DFT results

tetragonal CuMg₂GaS₄ (copper magnesium gallium sulfide) (space group I4̄2m) | Boltzmann equation in r2SCAN | share of the lattice thermal conductivity that is tunnelling between modes at 300 K by the Boltzmann equation in r2SCAN: 2.74 % | ratio of the best direction's lattice thermal conductivity to the worst's at 300 K by the Boltzmann equation in r2SCAN: 1.16 | lattice thermal conductivity in its worst direction at 300 K by the Boltzmann equation in r2SCAN: 5.86 W/(m K) | mean width of the phonons, as a share of their frequency, in r2SCAN at 300 K: 2.3 % | mean lattice thermal conductivity at 300 K by the Boltzmann equation in r2SCAN: 6.48 W/(m K)
rhombohedral MgZrO₃ (magnesium zirconium oxide) (space group R3c) | r2SCAN+rVV10 | computed band gap: 5.31 eV